First-principles data

rhombohedral Ta-Ti-Nb compound Ta2TiNb3 in R-3m, #166 by r2SCAN meta-GGA => min. optical phonon freq. at Γ (imag. as negative) 122.5 cm^-1
Sn2PbSi in I-42d, -1% uniaxial strain along [110] by AM05 => DOS within ~0.2 eV of EF 0.075 states/eV per atom